Computed values

Q: What does r2SCAN give for the (201) facet of Y-Ni-Ga compound YNiGa [Pnma] (non-spin-polarized)?
A: The specific surface energy is 1.38 J/m².

Task: estimate the r2SCAN result for Zr$_{11}$Ge$_{5}$O$_{32}$(001) surface [P$\bar{4}$].
Answer: specific surface energy 1.24 J/m²

Task: estimate the r2SCAN result for CaTi$_{3}$VSiN$_{3}$(010) surface [Cmcm].
Answer: specific surface energy 0.52 J/m²

Task: estimate the r2SCAN result for the (110) facet of Ba-Ca-Sn compound BaCaSn$_{2}$ [Pmn2$_{1}$].
Answer: specific surface energy 0.54 J/m²